Computed values

With r²SCAN, we obtain for SnO2 (tetragonal, P42/mnm) with 2.08% I occupancy of the O site (1.1×10²¹ cm⁻³) (neutral dopant superlattice, lattice fixed at the undoped r2SCAN value, Cs site, without SOC) (remark: not checked against measurements; another form is close in energy, and other methods may prefer it) an rms electron–defect scattering matrix element of the dopant multiplied by supercell volume Ω, for q = 0.65 Å⁻¹ at 1.50 eV from the conduction band edge of 100 eV Å³. Calculations on InP (F-43m) with As replacing 1.56% of the P atoms (3.1×10²⁰ cm⁻³) (periodic impurity array (q = 0), undoped r2SCAN+rVV10 latt. params., w/o SOC) with LAK on r²SCAN geometries (remark: not checked against measurements) yield an rms electron–defect scattering matrix element of the dopant multiplied by supercell volume Ω, for q = 0.93 Å⁻¹ at 0.88 eV from the conduction band edge of 11 eV Å³. With r²SCAN, we obtain for InGaZnO4:Sb (R3m, 25% substitution on the Ga site, [Sb] = 3.1×10²¹ cm⁻³) (crystal with separate Ga and Zn layers, neutral dopants in a periodic supercell, undoped r2SCAN lattice parameters, Cs site symmetry, without SOC) (remark: not checked against measurements) an rms electron–defect scattering matrix element of the dopant multiplied by supercell volume Ω, for q = 1.12 Å⁻¹ at 2.69 eV from the conduction band edge of 69 eV Å³. With r²SCAN, we obtain for InGaZnO4 (R3m) with H on 1% of the O sites (4.9×10²⁰ cm⁻³) (crystal with Ga and Zn in separate layers, periodic array of neutral dopants, site beside 1 Ga and 3 Zn, at the undoped r2SCAN lattice, no spin-orbit coupling) (remark: not checked against measurements) an rms electron–defect scattering matrix element of the dopant multiplied by supercell volume Ω, for q = 0.50 Å⁻¹ at 0.80 eV from the conduction band edge of 120 eV Å³.